DFT results

formula, symmetry, case, measured, functional, remark, result
rutile TiO2, P42/mnm, -, "electronic permittivity 7 (rutile, single crystal, direction not clearly stated), refractive index 2.71 (rutile, at 500 nm)", PBEsol, -, one-third of the trace of the high-frequency dielectric tensor 7.958; directionally averaged long-wavelength refractive index 2.821
OsAsP, P2_12_12, 2/2 superlattice, -, PBEsol, doubtful, one-third of the trace of the high-frequency dielectric tensor 19.31; directionally averaged long-wavelength refractive index 4.395
W2S3Se, P3m1, -, -, PBE+D3(BJ), -, one-third of the trace of the high-frequency dielectric tensor 12.07; directionally averaged long-wavelength refractive index 3.474
anatase-type zirconium(IV) oxide, -, -, ZrO2 (phase not stated): electronic permittivity 4.8 (from refractive index squared), PBEsol, -, one-third of the trace of the high-frequency dielectric tensor 4.485
LaTeF, P63mc, -, -, PBEsol, -, one-third of the trace of the high-frequency dielectric tensor 6.549; directionally averaged long-wavelength refractive index 2.559
Al2PBr, Pmn2_1, -, -, PBE+D3, -, one-third of the trace of the high-frequency dielectric tensor 7.338
FeSeS, P2/m, 1/1 superlattice, -, PBEsol, doubtful, one-third of the trace of the high-frequency dielectric tensor 24.25; directionally averaged long-wavelength refractive index 4.925
platinum diarsenide, C2/c, -, -, PBEsol, doubtful, one-third of the trace of the high-frequency dielectric tensor 24.77; directionally averaged long-wavelength refractive index 4.977
thorium nitride bromide, P4/nmm, -, -, PBEsol, doubtful: it relaxed to a cell whose proportions differ from the given one's by over 8%, one-third of the trace of the high-frequency dielectric tensor 6.583; directionally averaged long-wavelength refractive index 2.566; ne − no -0.163
CuPt-ordered Ga2PAs, R3m, -, -, PBEsol, doubtful, one-third of the trace of the high-frequency dielectric tensor 12.05; directionally averaged long-wavelength refractive index 3.472
omeiite (OsAs2), Pnnm, -, -, PBEsol, doubtful, one-third of the trace of the high-frequency dielectric tensor 20.25; directionally averaged long-wavelength refractive index 4.500
hexagonal lanthanum sesquioxide, -, -, electronic permittivity 4 (refractive index squared), PBE, -, one-third of the trace of the high-frequency dielectric tensor 4.754
NaAgCl2, P4/mmm, 1/1 superlattice, -, BLYP, -, one-third of the trace of the high-frequency dielectric tensor 3.563; directionally averaged long-wavelength refractive index 1.888